Simulation summary

At the r2SCAN level, BaMg₂AgSi [I4mm] shows an a-axis lattice constant of 4.581 Å and a c-axis length of 12.02 Å.

At the rMS-RPBEl level, Cu-site Zn in SrAuCuSi₂ [I4̄m2] (1-in-5 replacement) (remark: doubtful: it includes the strain energy of another functional's geometry) shows a substitution energy of 0.0 eV.

At the PBEsol level, Ta-site Ru in anti-CdI2-type Ta₂C (1-in-18 replacement) shows a substitution energy of 1.6 eV.

At the WC level, the (110) AuCu₂ surface [I4/mmm] (4.3 Å thin film) shows a D(E) averaged from about 0.2 eV below to about 0.2 eV above EF of 0.344 states/eV per atom.

According to r²SCAN+SOC, a neutral In interstitial in Mg7In [C2/m] (32-atom cell) has a D(E) averaged from about 0.4 eV below to about 0.4 eV above EF of 0.371 states/eV per atom.

At the r2SCAN level, the (100) CaPtAl surface [P4/nmm] (10.5 Å thin film) shows a D(E) averaged from about 0.2 eV below to about 0.2 eV above EF of 0.561 states/eV per atom.

According to HSEsol, a neutral O vacancy defect (site 4 of 5) in Cs₂Se₂O₅ [P1] (periodic cell with 27 atoms) has a calculated largest spacing between adjacent energy levels near the Fermi level of 3.181 eV and a calculated energy of the lowest unoccupied state relative to the highest occupied state of 3.181 eV.

At the r2SCAN level, RePtFe2 [C2/m] (remark: not the ground state; doubtful) shows a net magnetization of 0.9 μ_B/atom.